Fe migration by the vacancy mechanism in Mo2C [Pbcn] (on Mo's site, paired with a vacancy of Mo, axes a < c < b) was studied in RPBE on r2SCAN geometries (remark: not checked against measurements; activation energies built on it missed their lab check), where its activation energy for migration in the [100] direction equals 2.67 eV, its upper bound on the migration barrier for three-dimensional diffusion equals 2.70 eV and its highest saddle-point energy for solute jumps, relative to the most stable solute–vacancy pair equals 1.85 eV.

Within r2SCAN, an In atom (bonded to 5 O; 2.51 Å from the defect) at interstitial H (charge +1; as a hydroxyl; nearest metals In at 2.3 Å, In at 2.5 Å, In at 2.6 Å, Zn at 2.7 Å and In at 2.8 Å) in a-In–Ga–Zn–O with cation ratio In:Ga:Zn = 3:2:1 (remark: not checked against measurements; a learned potential made the glass; without the cell's charged background, about 0.2 eV higher per unit of positive charge; with the core hole its sign may differ) is found to have an In 1s binding energy shift without final-state effects, relative to the In average in the defect-free film of 0.26 eV and an In 1s binding energy shift in the initial-state approximation, relative to the same atom without the defect of 0.29 eV.

Within r2SCAN on HSE06 geometries, a complex of substitutional N and substitutional Sn in cubic carbon [Fd-3m, #227] (charge 0, spin 1/2, about Cs symmetry, nucleus: Sn with 1 N at 1.85 Å and 3 C at 1.88 to 1.92 Å, part of the defect, 2.61 Å from the atom with the most spin) (remark: the isotropic part lacks core polarization) is found to have an a_iso(¹¹⁹Sn) of 88.3 MHz and an axial component b of the tin-119 hyperfine tensor (A∥ = A_iso + 2b) of 7.64 MHz.

The reaction AlCl3(g) → AlCl2* + Cl* (dissociative adsorption; AlCl2 goes to the Al adatom and Cl to the Al rest atom) at an adatom and the nearest rest atom (bare Al and bare Al) on clean AlN(0001)-2×2 with Al adatoms (1.00 nm² cell) was studied in r2SCAN+rVV10 (remark: one fragment hasn't reached its own site; other bonds change too), where its ZPE contribution to the overall reaction energy, from the separated reactants to the product equals 0.04 eV.

Within PBEsol ΔSCF on HSE06 geometries, an O atom (bonded to 2 Hf at 2.06 to 2.13 Å and 1 La at 2.24 Å; bonded to the added La; 2.8 Å into the amorphous HfO2 from the interface) at an O vacancy with 2 La in place of 2 Hf beside it (charge 0; 1.6 Å into the amorphous HfO2 from the interface) in a stack of amorphous HfO2 on amorphous In2O3 (remark: atoms' shifts narrowly missed their lab check; one small model of the interface; includes a wider rearrangement of the stack; includes this model's interface dipole) is found to have an O 1s binding energy shift relative to the average inside the defect-free amorphous In2O3 of -0.45 eV, an initial-state contribution to the O 1s core-level shift relative to the mean line position inside defect-free amorphous In2O3 of -0.72 eV and a screening contribution to the O 1s binding-energy shift with respect to the average inside the a-In2O3 without the defect of 0.27 eV.

the first transition state in the aqueous cleavage of the Si-O bond of Si(C6H5)(OH)2-OSiH3 (a cluster model of a low-k film or a silane's monolayer) by F⁻ (3 further explicit waters, etchant at 1 mol/L, associative path; at this point: Si-F forms) was studied in ωB97M-V/SMD//B3LYP-D4, where its Wiberg index of the scissile Si–O bond to the leaving group equals 0.61, its intrinsic atomic orbital partial charge on the central silicon atom equals 1.80 e, its q_IAO(leaving O) equals -1.03 e and its Wiberg bond index (WBI) for the incipient Si–F bond equals 0.25.

Within HSE06-D3(BJ)//r2SCAN+rVV10 with a ωB97M-V cluster correction, the reaction O-Ti(OtBu)3* + H2O → O-Ti(OH)(OtBu)2* + tBuOH (co-reactant's ligand exchange; following O-H* + Ti(OtBu)4 → O-Ti(OtBu)3* + tBuOH; the grafted Ti is bonded to one O of the surface) on α-cristobalite SiO2(101) slab with 4.9 single Si–OH groups per square nanometer of surface (A_cell = 1.63 nm²) (remark: not checked against measurements) is found to have an adsorption energy prior to reaction (negative values indicate binding) of -0.75 eV, an E_rxn (non-interacting reactants to non-interacting products) of 0.28 eV, an E(adsorbed products before desorption) − E(separated reactants) of -0.34 eV and a ΔE for desorption of the volatile product of 0.62 eV.

Within rev-vdW-DF2, an ordered monolayer of the alcohol C8H18O (R-OH → RO* + ½ H2, R = octyl) on bare Ni(111) (5.5 molecules per nm², 2 per cell) (remark: not checked against measurements) is found to have a ΔE_rxn per molecule (vs uncoated surface + gas, negative if favourable) of -1.02 eV, an area-normalised energy of reaction between the uncoated substrate and the vapour (negative when exothermic) of -5.6 eV/nm² and a work function of the bare surface of 5.38 eV.

The etch step (*N)3Si(NH2) + HCl(g) → (*N)3SiCl + NH3(g) (HCl replacing NH2) on β-Si3N4(10-10) with 4.5 NH2 and 4.5 NH per nm² (1.32 nm² cell) was studied in rev-vdW-DF2//r2SCAN+rVV10 (remark: r2SCAN+rVV10 missed its lab check on barriers; a higher saddle may lie on the way; a lower path may exist; the saddle covers only a later part of the step), where its ΔE_TS vs. isolated reactants equals -0.18 eV.

The reaction Ge-Se + H2 → Ge-H + H-Se of one molecule with one Ge-Se bond in GeSe2 with an amorphous structure (for cleavage of one 2.53 Å bond selected for a low transition-state energy, where the attacked Ge has 3 Se neighbors and the departing Se has 2 Ge neighbors, with an Ge–Se–Ge angle of 89°) was studied in r2SCAN+rVV10 (remark: a learned potential made the glass), where its ZPE correction to the energy of the reactant complex (relative to the isolated molecule and pristine glass) equals 0.08 eV, its zero-point energy (ZPE) contribution to the transition state energy, referenced to the isolated molecule and the empty glass equals 0.08 eV and its ZPE-corrected minus uncorrected reaction energy (both measured from the free gas and the empty glass) equals 0.13 eV.

Ti-doped 3C-SiC (F-43m) with 3.12% of the Si sites substituted (1.5×10²¹ cm⁻³) (periodic dopants in charge state q = 0, undoped lattice parameters from r2SCAN, w/o SOC) was studied in r2SCAN (remark: the same calculation in HSE06 missed its lab check), where its calculated E_g(doped) − E_g(undoped), taken between host-like band edges equals 0.110 eV.

Within transition-state theory on RPBE//r2SCAN+rVV10, the ligand transfer F* + SiHCl(CH3)2 → H* + SiFCl(CH3)2, which hands H to a top Hf atom (originally bonded to 6 F) on amorphous-state HfF4 (1.39 nm² slab cell) (remark: r2SCAN+rVV10 missed its lab check on barriers; one site of one small amorphous model) is found to have a log10 of the pseudo-first-order rate constant in s⁻¹ per free site, from the gas at 1 Torr and 150 °C of -17.4, a log10 of the pseudo-first-order rate constant in s⁻¹ per free site, from the gas at 1 Torr and 250 °C of -14.2 and a log10 of the pseudo-first-order rate constant in s⁻¹ per free site, from the gas at 1 Torr and 350 °C of -12.0.

Within optB88-vdW on rev-vdW-DF2 geometries, an ordered monolayer of the thiol C10H5F17S (R-SH → RS* + H*, R = 1H,1H,2H,2H-perfluorodecyl, H* on a surface anion) on unpassivated (110) face of rutile-structured GeO2 (molecules packed at 3.74 per nm², 2 to a cell) (remark: this kind of calculation missed its lab check; sensitive to the slab's thickness; such changes were mostly too negative) is found to have a ΔΦ (vacuum level shift, no band bending) of -0.47 eV.

One impact of a neutral 35 eV Ar atom on slab of Si0.5Ge0.5(100)-(2×1) with one Cl at each end of every surface dimer (normal incidence, aimed at a point 0.1 Å from the middle of the widest gap between the top atoms, trajectory passing 1.85 Å from a Ge atom 1.2 Å below the top and 0.23 Å from a Ge atom 2.5 Å below the top, slab at 0 K, at peak force on the projectile) was studied in r2SCAN (remark: not checked against measurements; one trajectory, not a mean), where its potential energy referenced to the undisturbed surface and a distant projectile equals 24.25 eV.

Within transition-state theory with Eckart tunneling on PBE0-D3(BJ)//ωB97X-D3(BJ) (ωB97X-V for some structures), the gas-phase reaction MoO2(acac)2 + cyclo[NHSiH2NHSiH2] → MoO2(NHSiH2NHSiH2OC(CH3)(CHC(O)(CH3)))(acac) (second reactant: a molecular model of a silazane ring of two Si; surface modeled: silicon nitride; acac: acetylacetonate) (remark: not checked against measurements; another of the model's groups binds in the highest saddle, which may lie too low; a structure keeps a stray imaginary mode; part of the path wasn't followed, so the barrier may be higher) is found to have a log10 of the high-pressure-limit rate constant (cm³ molecule⁻¹ s⁻¹) at 100 °C of -18.9, a log10 of the high-pressure-limit rate constant (cm³ molecule⁻¹ s⁻¹) at 200 °C of -18.4, a log10 of the high-pressure-limit rate constant (cm³ molecule⁻¹ s⁻¹) at 300 °C of -18.0 and a log10 of the high-pressure-limit rate constant (cm³ molecule⁻¹ s⁻¹) at 400 °C of -17.8.

the surface reaction BH2OC(CF3)(CHC(CF3)(O))(ads) → hfac(ads) + BH2(ads) on Rh(211) (hfac: hexafluoroacetylacetonate) was studied in r2SCAN+rVV10//rev-vdW-DF2 (remark: the same calculation in rev-vdW-DF2 missed its lab check; a lower, chelated state may have been missed; the slab's lower magnetic state isn't used), where its activation barrier relative to the adsorbed reactant equals 1.34 eV.

Substitutional Ge on the P site in cubic gallium phosphide (charge 0, spin 1/2, about C1 symmetry, nucleus: Ga with 3 P at 2.36 to 2.37 Å and 1 Ge at 2.38 Å, 2.38 Å from the atom with the most spin) was studied in DD-PBE0 on HSE06 geometries (remark: sensitive to the k-mesh; the isotropic part lacks core polarization), where its isotropic hf interaction constant a of ⁶⁹Ga equals -39.7 MHz and its Ga-69 dipolar hyperfine constant A_dip (A∥ = A_iso + 2A_dip) equals -0.77 MHz.

orthorhombic MgZnO2 (Pmc2₁) doped with Sn at 3.12% of the Zn sites, i.e. 6.6×10²⁰ Sn per cm³ (ordered alloy, periodically repeated neutral dopants, lattice constants fixed at the undoped r2SCAN values, no SOC) was studied in LAK on r2SCAN geometries (remark: not checked against measurements), where its calculated mean energy of the Sn s in-gap level relative to the valence band maximum equals 1.97 eV, its calculated Sn-s impurity band bottom relative to E_V equals 1.84 eV, its calculated E_top − E_VBM of the Sn s in-gap band equals 2.00 eV, its Sn s gap-state filling equals 100 % and its Sn share of the in-gap Sn s level equals 29 %.

the reaction of aqueous H2F3⁻ with the arsenic-doped oxide model cluster Si(OH)3-OAs(OH)2 that breaks the Si–O bond (microsolvated by 3 extra waters, 1 mol/L etchant, associative route) was studied in LC-ωPBE-D3(BJ)/SMD//B3LYP-D4 (remark: this method missed its lab check), where its ΔG‡(25 °C, largest rise from reactants or any earlier minimum) equals 55.8 kJ mol⁻¹ and its log10 of the Eyring rate constant per bond (s⁻¹) at 25 °C and 1 M etchant equals 3.0.

the gas-phase dissociative electron attachment e⁻ + SiMe3(NHtBu) → SiMe3⁻ + NHtBu was studied in CCSD(T)//ωB97X-D3(BJ) (remark: not checked against measurements), where its thermochemical reaction threshold ΔE(0 K) equals 3.49 eV.

Within r2SCAN-D4/SMD//B3LYP-D4, the aqueous cleavage of the Ge-S bond of Ge(OH)3-SGeH3 (a cluster model of sulfur-passivated germanium) by HF (microsolvated by 3 extra waters, 1 mol/L etchant, associative route) (remark: this method missed its lab check) is found to have a ΔG‡(25 °C, largest rise from reactants or any earlier minimum) of 56.0 kJ mol⁻¹ and a log10 of the Eyring rate constant per bond (s⁻¹) at 25 °C and 1 M etchant of 3.0.

A complex of substitutional Mn on the Ga site and substitutional Zn on the Ga site in hexagonal gallium nitride (charge +1, spin 1, about Cs symmetry, nucleus: N with 1 Mn at 1.75 Å, 2 Ga at 2.02 Å and 1 Zn at 2.18 Å, 1.75 Å from the atom with the most spin) was studied in DD-PBE0 on HSE06 geometries, where its ¹⁴N isotropic hyperfine coupling constant equals -2.36 MHz, its nitrogen-14 anisotropic hyperfine parameter (A∥ − a)/2 equals -2.17 MHz, its ¹⁴N nuclear quadrupole coupling constant equals 1.10 MHz and its Voronoi atomic spin population ρ equals -0.031 electrons.

Within PBEsol on r2SCAN geometries, one impact of a neutral 50 eV Ar atom on dimerized Si(100) (2×1) with a single Br chemisorbed on every dimer atom (incident at 30° from the normal, on a line that passes 1.79 Å from Br 2.1 Å above the top and 1.40 Å from Si at the top, slab at 0 K, at the moment of the greatest force on the projectile) (remark: not checked against measurements; one trajectory, not a mean) is found to have a potential energy referenced to the undisturbed surface and a distant projectile of 23.80 eV.

Within optB88-vdW//rev-vdW-DF2, the reaction Ni(CH2CHCH2)(Cp)* → Ni(CH2CHCH2)* + (Cp)* on Al/Ni-terminated NiAl(110) precovered with 3.0 (Cp) per nm² (slab cell with a surface area of 1.64 nm²) (remark: the same calculation in rev-vdW-DF2 missed its lab check on clean surfaces' barriers; the barrier may be too high, as the path starts above the reactants' lowest state; DFT didn't follow the whole path) is found to have an activation barrier relative to the adsorbed reactant of 2.19 eV and an energy of the activated complex relative to the reactant in the gas phase of 1.47 eV.